{"formula": "monoclinic HfO2", "sg": "P21/c", "case": "interstitial Ru, charge +3, spin 1/2, about Ci symmetry, nucleus: Hf with 7 O at 2.03 to 2.22 Å, 3.0 Å from the atom with the most spin, mean of 2 alike", "xc": "HSE06", "remark": "hardly checked against measurements for such a metal; the isotropic part lacks core polarization", "¹⁷⁷Hf Fermi contact hyperfine interaction [MHz]": 7.14, "dipolar ¹⁷⁷Hf hyperfine coupling constant T (A∥ = a_iso + 2T) [MHz]": 0.39}